Calculated properties

ωB97M-V/SMD//B3LYP-D4 with no outer waters gives aqueous [Co(CN)(H2O)5]⁺ (octahedral, quartet, ligand bound by 1 C; ligand, in any protonation state: cyanide) a Wiberg bond order from Co to the ligand's C of 0.38, a lowest Wiberg bond order from Co to water of 0.13 and a highest Wiberg bond order from Co to water of 0.15.